Simulation summary

Task: estimate the DFT-HSE06 result for tetragonal LuSbSe (I4/mmm).
Answer: E_form -1.35 eV atom⁻¹

Task: estimate the DFT-r2SCAN result for trigonal ZrSiCSn (P3m1).
Answer: volume 19.2 Å³ per atom

Q: What does PBEsol+DMFT give for cubic ZrMnCoGe (F-43m) ((001) in-plane biaxial strain of +3%)?
A: The maximum dynamically screened moment of a d shell in the paramagnetic state is 1.007 μ_B, the largest instantaneous d-electron local moment is 2.107 μ_B and the ratio of the quasiparticle effective mass to the band mass is 1.798.

Q: What does DFT-HSE06 give for rocksalt cadmium selenide (remark: doubtful)?
A: The calculated VBM–CBM gap is 0.41 eV.
In experiments on CdSe (α, P63mc), the band gap is 1.74 eV (298 K).